Ta2NiH [I4/mcm] by r²SCAN => highest Γ-point phonon frequency without LO–TO splitting 1307 cm-1, min. optical phonon freq. 74 cm-1, frequency ω for in-phase motion of hydrogen and its periodic copies 1297 cm-1
CuTi2N3 [R-3m, #166] by r²SCAN => highest Γ-point phonon frequency without LO–TO splitting 754 cm-1, min. optical phonon freq. 96 cm-1, phonon ω_rms 393 cm-1
TlClO3 [R3m, #160] by r²SCAN => highest Γ-point phonon frequency without LO–TO splitting 929 cm-1, position of the strongest Raman peak between 120 and 400 cm⁻¹ 141 cm-1, scattering efficiency S of the strongest band at Raman shifts from 120 to 400 cm⁻¹ 135.7 10⁻⁹ per cm and steradian, total Raman efficiency S_tot in the 120–400 cm⁻¹ window without LO lines 135.7 10⁻⁹ per cm and steradian, area of the most intense Raman band in the 120–400 cm⁻¹ range as a percentage of the full-spectrum area 23 %
AlSCl [P21/c, #14] by r2SCAN+rVV10 => highest Γ-point phonon frequency without LO–TO splitting 543 cm-1, position of the strongest Raman peak between 120 and 400 cm⁻¹ 287 cm-1, scattering efficiency S of the strongest band at Raman shifts from 120 to 400 cm⁻¹ 264.6 10⁻⁹ per cm and steradian, total Raman efficiency S_tot in the 120–400 cm⁻¹ window without LO lines 380.4 10⁻⁹ per cm and steradian, area of the most intense Raman band in the 120–400 cm⁻¹ range as a percentage of the full-spectrum area 47 %
LaTi2O5F [Pnma, #62] by r²SCAN => highest Γ-point phonon frequency without LO–TO splitting 848 cm-1, position of the strongest Raman peak between 120 and 400 cm⁻¹ 228 cm-1, scattering efficiency S of the strongest band at Raman shifts from 120 to 400 cm⁻¹ 305.0 10⁻⁹ per cm and steradian, total Raman efficiency S_tot in the 120–400 cm⁻¹ window without LO lines 1808.2 10⁻⁹ per cm and steradian, area of the most intense Raman band in the 120–400 cm⁻¹ range as a percentage of the full-spectrum area 11 %
BaH2SI2 [Pnma, #62] by r2SCAN+rVV10 => highest Γ-point phonon frequency without LO–TO splitting 2633 cm-1, position of the strongest Raman peak between 120 and 400 cm⁻¹ 232 cm-1, scattering efficiency S of the strongest band at Raman shifts from 120 to 400 cm⁻¹ 303.3 10⁻⁹ per cm and steradian, total Raman efficiency S_tot in the 120–400 cm⁻¹ window without LO lines 676.6 10⁻⁹ per cm and steradian, area of the most intense Raman band in the 120–400 cm⁻¹ range as a percentage of the full-spectrum area 14 %
AlPS4 [I-4, #82] by r2SCAN+rVV10 => highest Γ-point phonon frequency without LO–TO splitting 550 cm-1, position of the strongest Raman peak between 120 and 400 cm⁻¹ 291 cm-1, scattering efficiency S of the strongest band at Raman shifts from 120 to 400 cm⁻¹ 685.5 10⁻⁹ per cm and steradian, total Raman efficiency S_tot in the 120–400 cm⁻¹ window without LO lines 1380.5 10⁻⁹ per cm and steradian, area of the most intense Raman band in the 120–400 cm⁻¹ range as a percentage of the full-spectrum area 31 %
CsSb [P212121, #19] by r2SCAN+rVV10 => highest Γ-point phonon frequency without LO–TO splitting 153 cm-1
γ-ZrH [P42/mmc, #131] by r²SCAN => highest Γ-point phonon frequency without LO–TO splitting 1316 cm-1, min. optical phonon freq. 150 cm-1, frequency ω for in-phase motion of hydrogen and its periodic copies 1230 cm-1
Ba2UN2S2 [I4/mmm, #139] by r²SCAN => highest Γ-point phonon frequency without LO–TO splitting 349 cm-1
Cu2ScInO4 [R-3m] by r²SCAN => highest Γ-point phonon frequency without LO–TO splitting 737 cm-1, position of the strongest Raman peak 399 cm-1, Raman scattering efficiency of the strongest peak above 50 cm⁻¹ 85.8 10⁻⁹ per cm and steradian, combined scattering efficiency of all Raman peaks above 50 cm⁻¹ (longitudinal optical phonons omitted) 285.8 10⁻⁹ per cm and steradian, contribution of the strongest Raman mode to the total peak area above 50 cm⁻¹ (without longitudinal optical modes) 30 %
CsAlSe2 [C2/c, #15] by r2SCAN+rVV10 => highest Γ-point phonon frequency without LO–TO splitting 443 cm-1, position of the strongest Raman peak between 120 and 400 cm⁻¹ 214 cm-1, scattering efficiency S of the strongest band at Raman shifts from 120 to 400 cm⁻¹ 379.0 10⁻⁹ per cm and steradian, total Raman efficiency S_tot in the 120–400 cm⁻¹ window without LO lines 440.5 10⁻⁹ per cm and steradian, area of the most intense Raman band in the 120–400 cm⁻¹ range as a percentage of the full-spectrum area 47 %